First-principles data

1. AlIn5Ga2Te2Se6 (space group Pm): SCAN+rVV10 (remark: doubtful: it includes the strain energy of another functional's geometry) formation energy referenced to the R3m phases of In3GaTeSe3 and Al3GaTeSe3 -4.214 meV atom⁻¹
2. Al2InGaTeSe3 (space group Pm): DFT (LDA) (remark: doubtful: it includes the strain energy of another functional's geometry) formation energy referenced to the R3m phases of In3GaTeSe3 and Al3GaTeSe3 -10.65 meV atom⁻¹